Relaxed structures from a DFT study of Te on As's site in InAl3As4 (P-43m)

They can include metastable forms and reference structures, such as a clean host or a free molecule. Learned potentials proposed many of the starting structures, and made any amorphous part.

A periodic cell (Al18As23In6Te, charge +1), relaxed in r2SCAN with forces of up to 0.12 eV/Å left:
48
Lattice="-5.7807 -5.7807 5.7807 -5.7807 5.7807 5.7807 -5.7807 0 -11.5614" pbc="T T T"
As -7.32 1.48 -7.273
Al -8.552 -2.774 -5.917
In -5.769 0.008 -5.781
Al -8.685 2.878 -5.772
Te -10.085 -4.298 -4.308
As -7.272 -1.496 -4.27
As -10.061 1.493 -4.289
Al -8.674 0.008 -2.901
Al -2.905 -0.012 -2.913
Al -11.544 2.878 -2.912
Al -5.771 2.867 -2.891
Al -11.695 -2.774 -2.779
As -7.27 -4.269 -1.497
As -10.045 -1.497 -1.502
As -4.279 -1.511 -1.518
As -13.039 1.482 -1.538
As -7.291 1.499 -1.515
As -10.069 4.243 -1.482
Al -8.678 -2.903 0.003
In -11.541 0.011 0.011
In -5.797 -0.021 -0.022
Al -8.664 2.866 0.009
As -10.056 -4.283 1.496
As -13.036 -1.535 1.482
As -7.298 -1.51 1.493
As -10.043 1.494 1.514
As -4.298 1.496 1.472
As -7.29 4.269 1.498
Al -5.791 -2.892 2.861
Al -8.667 -0.012 2.892
Al -2.918 0.018 2.856
Al -11.547 2.878 2.879
Al -5.791 2.869 2.863
Al -14.334 -0.127 3
As -7.321 -4.255 4.237
As -4.299 -1.484 4.239
As -4.25 4.236 4.23
As -10.062 -1.511 4.262
As -7.293 1.506 4.266
In -5.939 5.62 5.618
Al -8.701 -2.898 5.771
In -11.558 -0.019 5.78
In -5.793 0.007 5.769
Al -8.695 2.871 5.766
As -7.323 -1.487 7.259
As -10.075 1.504 7.275
As -7.327 4.236 7.306
Al -8.693 0.019 8.648

A periodic cell (Al18As23In6Te, charge -1), relaxed in r2SCAN with forces of up to 0.15 eV/Å left:
48
Lattice="-5.7807 -5.7807 5.7807 -5.7807 5.7807 5.7807 -5.7807 0 -11.5614" pbc="T T T"
As -7.292 -1.522 -9.922
Al -8.659 0.042 -8.675
As -7.277 1.504 -7.24
Al -8.613 -2.818 -5.863
In -5.745 0.006 -5.77
Al -8.648 2.893 -5.749
Te -10.215 -4.413 -4.433
As -7.283 -1.5 -4.279
As -10.06 1.499 -4.284
Al -8.666 0.017 -2.903
Al -11.531 2.888 -2.871
Al -11.641 -2.816 -2.828
Al -2.803 -0.007 -2.813
As -7.304 -4.257 -1.506
As -15.714 -1.517 -1.502
As -10.044 -1.495 -1.51
As -4.283 -1.512 -1.514
As -13.029 1.503 -1.499
As -7.274 1.505 -1.52
As -10.032 4.251 -1.475
Al -8.688 -2.893 0.013
In -11.548 0 0.014
In -5.768 -0.004 -0.025
Al -8.64 2.874 0.01
As -10.025 -4.3 1.531
As -13.028 -1.517 1.523
As -7.284 -1.485 1.472
As -10.042 1.499 1.514
As -4.28 1.511 1.49
As -7.27 4.273 1.492
Al -11.527 -2.904 2.894
Al -5.769 -2.84 2.864
Al -14.4 -0.053 2.945
Al -8.648 -0.019 2.907
Al -11.563 2.888 2.887
Al -5.755 2.926 2.923
As -4.261 -1.46 4.24
As -7.277 -4.115 4.275
As -10.071 -1.484 4.285
As -7.272 1.49 4.279
In -6.556 5.015 5.016
Al -8.684 -2.842 5.795
In -11.579 0.006 5.779
In -5.791 -0.029 5.765
Al -8.628 2.934 5.789
As -7.314 -1.455 7.303
As -10.066 1.518 7.267
Al -8.684 0.042 8.681

A periodic cell (Al36As47In12Te, charge +1), relaxed in r2SCAN:
96
Lattice="5.7807 11.5614 5.7807 5.7807 5.7807 -11.5614 -5.7807 11.5614 -5.7807" pbc="T T T"
As 1.487 15.807 -13.035
Al 2.898 14.431 -11.545
In 0 17.353 -11.546
Al 2.882 20.223 -11.546
As 4.248 10.083 -10.08
As 1.503 13.059 -10.06
As -1.507 15.832 -10.066
As 4.28 15.834 -10.062
As 4.275 21.615 -10.065
As 1.508 18.844 -10.045
Al 2.872 11.566 -8.665
Al 5.778 14.449 -8.671
Al 0.016 14.457 -8.693
Al 2.893 17.328 -8.672
Al 5.773 20.226 -8.675
Al 2.884 23.104 -8.673
Al 5.786 25.989 -8.676
Al 5.645 8.792 -8.551
As 4.236 7.273 -7.268
As 1.497 10.05 -7.289
As 7.286 10.071 -7.267
As -1.486 13.054 -7.326
As 4.266 13.07 -7.296
As 1.503 15.832 -7.288
As 7.277 15.836 -7.284
As 4.265 18.848 -7.299
As 1.498 21.612 -7.285
As 7.275 21.612 -7.289
As 4.263 24.627 -7.302
Al -2.77 14.572 -5.916
Al 2.869 8.676 -5.765
In 0.017 11.573 -5.782
In 5.763 11.581 -5.767
Al 8.641 14.424 -5.786
Al 2.891 14.451 -5.784
In 5.769 17.346 -5.788
In 0.015 17.362 -5.8
Al 2.891 20.23 -5.788
Al 8.644 20.226 -5.777
In 5.773 23.126 -5.791
As 1.502 7.278 -4.279
As -1.472 10.027 -4.296
As 4.275 10.052 -4.28
Te -4.293 13.045 -4.293
As 1.518 13.063 -4.274
As 7.278 13.058 -4.261
As 4.278 15.832 -4.285
As 10.026 15.8 -4.263
As -1.485 15.852 -4.277
As 1.521 18.839 -4.284
As 7.276 18.846 -4.273
As 4.277 21.616 -4.286
Al 2.897 5.786 -2.91
Al 0.017 8.65 -2.883
Al 5.778 8.67 -2.891
Al 2.891 11.547 -2.889
Al 0.016 14.442 -2.9
Al 5.774 14.449 -2.89
Al 2.889 17.324 -2.897
Al 8.647 17.335 -2.896
Al -0.005 20.205 -2.921
Al 5.771 20.231 -2.891
Al 2.885 23.115 -2.915
Al -2.768 11.418 -2.77
As 1.484 4.301 -1.534
As -1.52 7.287 -1.521
As 4.267 7.29 -1.516
As 1.502 10.053 -1.503
As -1.5 13.077 -1.501
As 4.264 13.067 -1.517
As 1.499 15.833 -1.507
As 7.277 15.834 -1.505
As -1.514 18.848 -1.515
As 4.26 18.847 -1.518
As 1.519 21.581 -1.537
In -0.001 5.807 -0.003
Al 2.892 8.668 -0.003
In 0.01 11.558 0.008
In 5.775 11.566 -0.014
Al 2.887 14.445 -0.007
Al 8.671 14.45 -0.01
In -0.006 17.341 -0.008
In 5.772 17.345 -0.009
Al 2.886 20.208 0.005
As 1.508 7.292 1.507
As 4.28 10.056 1.494
As 1.502 13.072 1.502
As 7.29 13.065 1.495
As 4.274 15.832 1.493
As 1.508 18.834 1.507
Al 2.883 5.784 2.882
Al 2.867 11.544 2.865
Al 5.784 14.446 2.863
Al 2.889 17.322 2.889
As 4.233 13.092 4.232
In 5.616 11.409 5.614

A periodic cell (Al36As47In12Te, charge -1), relaxed in r2SCAN with forces of up to 0.10 eV/Å left:
96
Lattice="5.7807 11.5614 5.7807 5.7807 5.7807 -11.5614 -5.7807 11.5614 -5.7807" pbc="T T T"
Te 1.331 18.699 -16.006
Al 0 14.457 -14.426
Al 2.935 17.289 -14.403
Al 2.897 23.116 -14.44
As 4.265 13.079 -13.071
As 4.264 18.872 -13.075
As 4.264 24.629 -13.076
As 1.511 15.834 -13.035
In -0.002 17.366 -11.562
In 5.766 23.134 -11.574
Al 2.886 8.706 -11.55
In 5.789 11.597 -11.548
Al 2.902 14.456 -11.542
In 5.791 17.382 -11.548
Al 2.888 20.246 -11.549
As 1.502 13.073 -10.059
As -1.501 15.848 -10.067
As 4.284 15.854 -10.062
As 4.282 21.625 -10.051
As 7.282 24.642 -10.054
As 4.256 10.108 -10.047
As 7.3 13.092 -10.035
As 7.312 18.835 -10.029
As 1.51 18.859 -10.046
Al -2.859 11.573 -8.682
Al 0.024 14.481 -8.682
Al 5.77 14.473 -8.651
Al 2.904 17.351 -8.665
Al 5.796 20.232 -8.675
Al 2.887 23.125 -8.671
Al 8.664 23.124 -8.673
Al 2.875 5.791 -8.633
Al 5.704 8.734 -8.617
Al 2.872 11.583 -8.648
Al 8.744 17.33 -8.593
As 4.24 7.318 -7.255
As 1.491 10.065 -7.277
As 7.275 10.059 -7.28
As -1.48 13.098 -7.316
As 4.261 13.08 -7.278
As 7.259 15.844 -7.269
As 1.513 15.856 -7.28
As 4.273 18.871 -7.29
As 10.058 18.998 -7.28
As 1.516 21.626 -7.278
As 7.281 21.634 -7.284
As 4.266 24.634 -7.287
In 10.777 16.562 -6.56
Al -2.842 14.514 -5.851
Al -2.873 8.676 -5.775
Al 2.875 8.701 -5.75
In -0.005 11.584 -5.778
In 5.782 11.588 -5.763
Al 2.897 14.471 -5.768
Al 8.723 14.513 -5.769
In 5.769 17.35 -5.784
In 0.011 17.367 -5.777
Al 2.89 20.231 -5.768
In 5.767 23.127 -5.797
As 1.497 7.293 -4.273
As -1.479 10.053 -4.267
As 4.277 10.077 -4.263
As 1.512 13.078 -4.267
As 7.3 13.08 -4.279
As -1.504 15.84 -4.282
As 4.281 15.845 -4.262
As 1.5 18.857 -4.262
As 7.289 18.859 -4.268
As 4.287 21.629 -4.285
As 10.042 15.85 -4.133
Al 0.007 2.926 -2.89
Al 2.908 5.803 -2.902
Al 0.013 8.676 -2.873
Al 5.789 8.691 -2.88
Al 2.892 11.57 -2.871
Al 0.009 14.464 -2.889
Al 5.791 14.451 -2.887
Al 2.887 17.344 -2.89
Al 5.771 20.236 -2.89
Al 0.013 20.287 -2.84
As 1.511 4.327 -1.52
As 4.278 7.302 -1.515
As 1.498 10.072 -1.491
As 4.269 13.09 -1.506
As 1.509 15.843 -1.497
As 7.272 15.849 -1.488
As 4.269 18.854 -1.51
As 1.64 21.628 -1.519
Al 2.907 8.693 -0.002
In 5.774 11.569 -0.009
Al 2.885 14.452 0.018
Al 8.666 14.456 -0.004
In 5.76 17.348 -0.009
As 4.29 10.065 1.485
As 7.288 13.079 1.512
As 4.274 15.855 1.505

A periodic cell (Al18As23In6Te, charge +1), relaxed in HSE06:
48
Lattice="-5.7807 -5.7807 5.7807 -5.7807 5.7807 5.7807 -5.7807 0 -11.5614" pbc="T T T"
As -7.313 1.485 -7.272
Al -8.56 -2.774 -5.915
In -5.766 0.006 -5.785
Al -8.69 2.877 -5.774
Te -10.078 -4.302 -4.304
As -7.272 -1.496 -4.279
As -10.062 1.493 -4.284
Al -8.675 0.004 -2.901
Al -2.908 -0.012 -2.916
Al -11.552 2.877 -2.914
Al -5.773 2.87 -2.89
Al -11.693 -2.776 -2.787
As -7.271 -4.273 -1.494
As -10.052 -1.498 -1.5
As -4.277 -1.515 -1.517
As -13.042 1.484 -1.529
As -7.292 1.496 -1.515
As -10.07 4.241 -1.489
Al -8.676 -2.898 0.004
In -11.545 0.008 0.014
In -5.793 -0.022 -0.026
Al -8.664 2.868 0.007
As -10.058 -4.279 1.495
As -13.043 -1.536 1.482
As -7.292 -1.507 1.495
As -10.049 1.499 1.51
As -4.297 1.492 1.471
As -7.289 4.266 1.5
Al -5.791 -2.897 2.863
Al -8.671 -0.01 2.888
Al -2.914 0.02 2.858
Al -11.551 2.879 2.88
Al -5.789 2.866 2.865
Al -14.334 -0.127 3.001
As -7.322 -4.261 4.24
As -4.298 -1.483 4.237
As -4.259 4.245 4.238
As -10.058 -1.512 4.265
As -7.291 1.498 4.268
In -5.936 5.625 5.617
Al -8.697 -2.898 5.774
In -11.559 -0.025 5.779
In -5.785 0.006 5.769
Al -8.69 2.869 5.767
As -7.32 -1.479 7.26
As -10.077 1.5 7.27
As -7.319 4.249 7.296
Al -8.695 0.021 8.651

A periodic cell (Al18As23In6Te, charge -1), relaxed in HSE06:
48
Lattice="-5.7807 -5.7807 5.7807 -5.7807 5.7807 5.7807 -5.7807 0 -11.5614" pbc="T T T"
As -7.288 -1.516 -9.922
As -7.273 1.507 -7.249
Al -8.624 -2.828 -5.845
In -5.743 0.014 -5.771
Al -8.645 2.89 -5.748
Te -10.239 -4.432 -4.454
As -7.28 -1.497 -4.282
As -10.066 1.496 -4.289
Al -5.783 -2.891 -2.893
Al -8.669 0.018 -2.905
Al -11.533 2.886 -2.872
Al -11.623 -2.826 -2.836
Al -2.795 -0.006 -2.808
As -7.299 -4.262 -1.505
As -15.709 -1.511 -1.495
As -10.044 -1.492 -1.506
As -4.277 -1.513 -1.519
As -13.036 1.507 -1.495
As -7.277 1.504 -1.519
As -10.034 4.259 -1.482
Al -8.686 -2.897 0.012
In -11.549 0.007 0.017
In -5.764 -0.005 -0.028
Al -8.646 2.875 0.008
As -10.023 -4.301 1.532
As -13.033 -1.509 1.524
As -7.284 -1.485 1.47
As -10.04 1.497 1.521
As -4.285 1.51 1.484
As -7.275 4.266 1.497
Al -11.531 -2.905 2.89
Al -5.767 -2.841 2.863
Al -14.412 -0.037 2.933
Al -8.645 -0.02 2.912
Al -2.885 0.044 2.885
Al -5.751 2.932 2.927
As -4.257 -1.467 4.246
As -7.265 -4.118 4.285
As -10.076 -1.485 4.285
As -7.272 1.5 4.28
In -6.552 5.012 5.017
Al -8.683 -2.844 5.795
In -11.578 0.004 5.788
In -5.792 -0.03 5.762
Al -8.627 2.939 5.792
As -7.305 -1.463 7.305
As -10.067 1.515 7.268
Al -8.681 0.041 8.677

A periodic cell (Al18As23In6Te, net moment 1 μB), relaxed in HSE06:
48
Lattice="-5.7807 -5.7807 5.7807 -5.7807 5.7807 5.7807 -5.7807 0 -11.5614" pbc="T T T"
As -7.311 1.482 -7.266
Al -8.543 -2.748 -5.926
In -5.778 -0.012 -5.793
Al -8.678 2.894 -5.77
Te -10.097 -4.296 -4.324
As -7.268 -1.494 -4.262
As -10.068 1.494 -4.298
Al -8.686 0.006 -2.911
Al -2.903 0.004 -2.913
Al -11.542 2.893 -2.907
Al -5.769 2.856 -2.884
Al -11.704 -2.747 -2.773
As -7.277 -4.275 -1.496
As -10.038 -1.496 -1.496
As -4.279 -1.503 -1.514
As -13.029 1.483 -1.53
As -7.296 1.491 -1.515
As -10.061 4.239 -1.476
Al -8.674 -2.913 0.011
In -11.547 -0.005 0.006
In -5.79 -0.001 -0.023
Al -8.655 2.855 0.018
As -10.071 -4.292 1.487
As -13.032 -1.532 1.489
As -7.292 -1.496 1.484
As -10.054 1.489 1.508
As -4.294 1.491 1.48
As -7.282 4.279 1.494
Al -5.801 -2.899 2.852
Al -8.664 0.005 2.894
Al -2.906 0.008 2.869
Al -11.544 2.868 2.889
Al -5.795 2.867 2.863
Al -14.353 -0.122 2.984
As -7.317 -4.257 4.245
As -4.308 -1.485 4.229
As -4.246 4.235 4.23
As -10.067 -1.501 4.262
As -7.28 1.499 4.281
In -5.948 5.59 5.605
Al -8.712 -2.902 5.762
In -11.556 -0.002 5.778
In -5.784 -0.015 5.771
Al -8.695 2.87 5.763
As -7.331 -1.483 7.249
As -10.071 1.498 7.279
As -7.326 4.239 7.308
Al -8.68 0.008 8.661

A periodic cell (Al18As23In6Te, charge +1), relaxed in DD-RSH-CAM:
48
Lattice="-5.7807 -5.7807 5.7807 -5.7807 5.7807 5.7807 -5.7807 0 -11.5614" pbc="T T T"
As -7.32 1.48 -7.273
Al -8.552 -2.774 -5.917
In -5.769 0.008 -5.781
Al -8.685 2.878 -5.772
Te -10.085 -4.298 -4.308
As -7.272 -1.496 -4.27
As -10.061 1.493 -4.289
Al -8.674 0.008 -2.901
Al -2.905 -0.012 -2.913
Al -11.544 2.878 -2.912
Al -5.771 2.867 -2.891
Al -11.695 -2.774 -2.779
As -7.27 -4.269 -1.497
As -10.045 -1.497 -1.502
As -4.279 -1.511 -1.518
As -13.039 1.482 -1.538
As -7.291 1.499 -1.515
As -10.069 4.243 -1.482
Al -8.678 -2.903 0.003
In -11.541 0.011 0.011
In -5.797 -0.021 -0.022
Al -8.664 2.866 0.009
As -10.056 -4.283 1.496
As -13.036 -1.535 1.482
As -7.298 -1.51 1.493
As -10.043 1.494 1.514
As -4.298 1.496 1.472
As -7.29 4.269 1.498
Al -5.791 -2.892 2.861
Al -8.667 -0.012 2.892
Al -2.918 0.018 2.856
Al -11.547 2.878 2.879
Al -5.791 2.869 2.863
Al -14.334 -0.127 3
As -7.321 -4.255 4.237
As -4.299 -1.484 4.239
As -4.25 4.236 4.23
As -10.062 -1.511 4.262
As -7.293 1.506 4.266
In -5.939 5.62 5.618
Al -8.701 -2.898 5.771
In -11.558 -0.019 5.78
In -5.793 0.007 5.769
Al -8.695 2.871 5.766
As -7.323 -1.487 7.259
As -10.075 1.504 7.275
As -7.327 4.236 7.306
Al -8.693 0.019 8.648

A periodic cell (Al18As23In6Te, charge -1), relaxed in DD-RSH-CAM:
48
Lattice="-5.7807 -5.7807 5.7807 -5.7807 5.7807 5.7807 -5.7807 0 -11.5614" pbc="T T T"
As -7.289 -1.517 -9.918
As -7.275 1.509 -7.251
Al -8.627 -2.832 -5.843
In -5.745 0.012 -5.772
Al -8.644 2.888 -5.745
Te -10.247 -4.439 -4.461
As -7.283 -1.501 -4.279
As -10.066 1.496 -4.289
Al -8.668 0.018 -2.905
Al -11.529 2.884 -2.87
Al -11.621 -2.829 -2.839
Al -2.797 -0.001 -2.81
As -7.303 -4.261 -1.509
As -15.707 -1.512 -1.495
As -10.042 -1.495 -1.51
As -4.27 -1.514 -1.521
As -13.039 1.509 -1.498
As -7.278 1.506 -1.519
As -10.031 4.258 -1.483
Al -8.688 -2.898 0.011
In -11.549 0.006 0.014
In -5.764 -0.008 -0.03
Al -8.646 2.875 0.01
As -10.024 -4.298 1.532
As -13.035 -1.509 1.525
As -7.287 -1.487 1.472
As -10.038 1.497 1.522
As -4.282 1.509 1.483
As -7.276 4.265 1.505
Al -11.533 -2.905 2.89
Al -5.766 -2.839 2.862
Al -14.416 -0.034 2.929
Al -8.643 -0.018 2.915
Al -2.885 0.045 2.885
Al -11.562 2.889 2.888
Al -5.746 2.931 2.924
As -4.255 -1.469 4.244
As -7.265 -4.114 4.285
As -10.074 -1.486 4.282
As -7.272 1.509 4.279
In -6.539 5.026 5.031
Al -8.684 -2.841 5.796
In -11.581 0.002 5.786
In -5.794 -0.031 5.76
Al -8.629 2.938 5.796
As -7.307 -1.465 7.308
As -10.068 1.515 7.269
Al -8.681 0.042 8.676

A periodic cell (Al18As23In6Te, net moment 1 μB), relaxed in DD-RSH-CAM:
48
Lattice="-5.7807 -5.7807 5.7807 -5.7807 5.7807 5.7807 -5.7807 0 -11.5614" pbc="T T T"
As -7.315 1.486 -7.272
Al -8.543 -2.749 -5.928
In -5.78 -0.009 -5.791
Al -8.678 2.893 -5.772
Te -10.092 -4.292 -4.319
As -7.272 -1.5 -4.259
As -10.063 1.498 -4.293
Al -8.686 0.003 -2.912
Al -2.903 0.001 -2.913
Al -11.541 2.894 -2.907
Al -5.768 2.856 -2.884
Al -11.703 -2.746 -2.773
As -7.281 -4.271 -1.503
As -10.036 -1.498 -1.498
As -4.277 -1.505 -1.516
As -13.033 1.486 -1.537
As -7.3 1.495 -1.521
As -10.059 4.237 -1.478
Al -8.674 -2.913 0.01
In -11.549 -0.002 0.008
In -5.792 0.002 -0.021
Al -8.654 2.855 0.017
As -10.066 -4.288 1.492
As -13.036 -1.538 1.492
As -7.295 -1.502 1.488
As -10.048 1.493 1.513
As -4.288 1.495 1.485
As -7.286 4.273 1.497
Al -5.8 -2.898 2.852
Al -8.663 0.003 2.894
Al -2.906 0.005 2.869
Al -11.543 2.869 2.889
Al -5.794 2.868 2.863
Al -14.353 -0.125 2.984
As -7.321 -4.254 4.238
As -4.306 -1.487 4.227
As -4.244 4.233 4.228
As -10.065 -1.503 4.26
As -7.284 1.503 4.274
In -5.949 5.593 5.607
Al -8.712 -2.902 5.76
In -11.558 0.001 5.78
In -5.786 -0.012 5.774
Al -8.695 2.869 5.762
As -7.335 -1.489 7.252
As -10.066 1.502 7.284
As -7.329 4.233 7.312
Al -8.679 0.006 8.66
